Q: What does HSE06 with spin-orbit coupling where it matters, at 300 K give for ordered BeGe0.5Si0.5N2 [Pmn2_1]?
A: The electron density-of-states effective mass (HSE06) is 0.41 m_0.

Q: What does HSE06 with spin-orbit coupling where it matters, at 300 K give for ordered Hg0.5Cd0.5O [C2/m] (carriers: both)?
A: The electron density-of-states effective mass (HSE06) is 0.39 m_0 and the HSE06 density-of-states hole mass mdh is 2.95 m_0.

Task: estimate the HSE06 with spin-orbit coupling where it matters, at 300 K result for TlPO3 [P-42_1c].
Answer: electron density-of-states effective mass (HSE06) 1.39 m_0

Task: estimate the HSE06 with spin-orbit coupling where it matters, at 300 K result for B6P [R-3m] (carriers: electrons).
Answer: electron density-of-states effective mass (HSE06) 0.94 m_0

Q: What does HSE06 with spin-orbit coupling where it matters, at 300 K give for beta-Y2Si2O7?
A: The electron density-of-states effective mass (HSE06) is 0.54 m_0.

Q: What does HSE06 with spin-orbit coupling where it matters, at 300 K give for CaGa2Sb2O7 [R32]?
A: The electron density-of-states effective mass (HSE06) is 3.40 m_0.

Task: estimate the HSE06 with spin-orbit coupling where it matters, at 300 K result for scheelite SrWO4.
Answer: electron density-of-states effective mass (HSE06) 3.68 m_0

Q: What does HSE06 with spin-orbit coupling where it matters, at 300 K give for Ba2UO5 [C2/c]?
A: The electron density-of-states effective mass (HSE06) is 18.05 m_0.

Q: What does HSE06 with spin-orbit coupling where it matters, at 300 K give for Ca3MoN4 [Pmn2_1]?
A: The electron density-of-states effective mass (HSE06) is 1.74 m_0.

Q: What does HSE06 with spin-orbit coupling where it matters, at 300 K give for ZnGa2GeN4 [I-42m]?
A: The electron density-of-states effective mass (HSE06) is 0.20 m_0.

Q: What does HSE06 with spin-orbit coupling where it matters, at 300 K give for Sr2CaWO6 [Pmmn]?
A: The electron density-of-states effective mass (HSE06) is 3.10 m_0.

Q: What does HSE06 with spin-orbit coupling where it matters, at 300 K give for PbZrO3 [Pbam]?
A: The electron density-of-states effective mass (HSE06) is 0.44 m_0.

Task: estimate the HSE06 with spin-orbit coupling where it matters, at 300 K result for normal spinel Mg2SnO4.
Answer: electron density-of-states effective mass (HSE06) 0.32 m_0

Task: estimate the HSE06 with spin-orbit coupling where it matters, at 300 K result for wakefieldite (YVO4).
Answer: electron density-of-states effective mass (HSE06) 1.14 m_0

Task: estimate the HSE06 with spin-orbit coupling where it matters, at 300 K result for TiSnO4 [Cmmm].
Answer: electron density-of-states effective mass (HSE06) 0.67 m_0

Task: estimate the HSE06 with spin-orbit coupling where it matters, at 300 K result for Mg2Ti3O8 [P6_3mc].
Answer: electron density-of-states effective mass (HSE06) 7.01 m_0